Calculated properties

PBEsol on rescaled r²SCAN geometries run on CTi (No. 225), N interstitial defect (Nᵢ), alternative low-energy site, N kicks out a host C atom and occupies its site, coordinated by 6 Ti and 1 C, 0.17 Å from the nearest ideal C position, with host C displaced off-lattice (remark: not checked against measurements; the lowest interstitial has a host atom off its site, which may take a high barrier to reach) finished: energy relative to r2SCAN's most stable site (N next to 6 Ti, host C displaced off the lattice sites), without zero-point energy = 0.23 eV